Simulation summary

Q: What does HSE06-D3(BJ)//r2SCAN+rVV10 give for bis(hexafluoroacetylacetonato)copper adsorbed on a full inhibitor layer of (dimethylamino)trimethylsilane (bound by SiMe3(NMe2) + H* → SiC3H9* + C2H7N; 2.8 per nm²), less one molecule per cell, on OH-terminated amorphous SiO2 (4.1 OH nm⁻²) (A = 1.45 nm² per cell) (remark: not checked against measurements; one patch of a glass that a learned potential made; the slab has a lower form)?
A: The molecular adsorption energy (negative if bound) is -0.89 eV.

Q: What does rev-vdW-DF2//r2SCAN+rVV10 give for tetrakis(dimethylamido)hafnium adsorbed on a full inhibitor layer of aniline (bound by aniline → C6H6N* + H*; 1.7 per nm²) on clean amorphous HfO2 (A = 1.19 nm² per cell) (remark: not checked against measurements; one patch of a glass that a learned potential made)?
A: The molecular adsorption energy (negative if bound) is -1.42 eV.

Task: estimate the r2SCAN+rVV10 result for tetrakis(dimethylamido)hafnium adsorbed on a full inhibitor layer of hexanethiol (bound by HexSH → C6H13S* + ½ H2; 6.1 per nm²) on bare W(110) (1.48 nm² cell) (remark: not checked against measurements).
Answer: molecular adsorption energy (negative if bound) -0.52 eV

Task: estimate the rev-vdW-DF2//r2SCAN+rVV10 result for bis(cyclopentadienyl)nickel adsorbed on a full inhibitor layer of (dimethylamino)trimethylsilane (bound by SiMe3(NMe2) → SiC5H14N* + ½ H2; 1.9 per nm²), less one molecule per cell, on clean Ru(0001) (A = 1.57 nm² per cell) (remark: not checked against measurements).
Answer: molecular adsorption energy (negative if bound) -3.53 eV

Q: What does rev-vdW-DF2//r2SCAN+rVV10 give for diethylzinc adsorbed on a full inhibitor layer of aniline (bound by aniline → C6H6N* + ½ H2; 4.5 per nm²), less one molecule per cell, on clean (100)-oriented TiN surface (A = 1.78 nm² per cell) (remark: not checked against measurements; its electronic state is in doubt)?
A: The molecular adsorption energy (negative if bound) is -0.72 eV.

Task: estimate the r2SCAN+rVV10 result for trihydrido(trimethylamine)aluminium adsorbed on a full inhibitor layer of butanethiol (bound by BuSH → C4H9S* + ½ H2; 6.1 per nm²) on bare Cu(111) (1.48 nm² cell) (remark: not checked against measurements).
Answer: molecular adsorption energy (negative if bound) -0.25 eV